Calculated properties

Crystal  Case  Theory  Remark  Result
initially clean Si(111)-(2×2) adatom–rest-atom surface after adsorption of 15.6 Br atoms per nm²  reaction HBr(g) → Br(surface) + 1/2 H2(g), surface area of 1.53 nm² per cell  HSE06//r2SCAN+rVV10  r2SCAN+rVV10 missed its lab check on metals; a rebuilt layer, which a real surface needn't reach  mean reaction energy (from zero up to this coverage) -0.82 eV
initially bare amorphous Al2O3, after replacing 7.2 O per nm² by 2 Cl each  reaction O(surface) + 2 HCl(g) → 2 Cl(surface) + H2O(g), 1.11 nm² cell  RPBE//r2SCAN+rVV10  not checked against measurements; a rebuilt layer, which a real surface needn't reach; one patch of a glass that a learned potential made  mean reaction energy (from 5.4 per nm² up to this coverage) -0.02 eV
H/Mo(100) with 15.2 H atoms nm⁻² adsorbed on the originally clean surface  reaction H(g) → H(surface), surface area of 0.79 nm² per cell  rev-vdW-DF2//r2SCAN+rVV10  r2SCAN+rVV10 missed its lab check; r2SCAN+rVV10's magnetism here may be an artefact  mean reaction energy (from zero up to this coverage) -3.05 eV
diamond(111), with one H on each top C atom, after replacing 13.7 H per nm² by F  reaction H(surface) + HF(g) → F(surface) + H2(g), 0.88 nm² cell  rev-vdW-DF2//r2SCAN+rVV10  r2SCAN+rVV10 missed its lab check on metals  mean reaction energy (from zero up to this coverage) 0.98 eV; mean reaction energy (from 9.1 per nm² up to this coverage) 1.32 eV